{"formula": "monoclinic hafnium oxide", "sg": "P21/c", "case": "Sn–vacancy complex (Sn_Hf–Va_O), charge -1, spin 1/2, on the O site with 3 Hf at a mean 2.08 Å, about C1 symmetry, nucleus: O with 3 Hf at 2.07 to 2.18 Å, 2.53 Å from the atom with the most spin", "xc": "HSE06", "integrated p spin density inside the atomic PAW sphere [electrons]": 0.011}